## monoclinic Mn$_{2}$GeCl$_{6}$ (C2/m), 90° magnetic spiral
LDA results
magnetic moment per atom: 0.00 μB/atom

## tetragonal Ti$_{2}$Cu$_{3}$ (I4/mmm), (001) in-plane biaxial strain of +0.5%
r2SCAN results
magnetic moment per atom: 0.27 μB/atom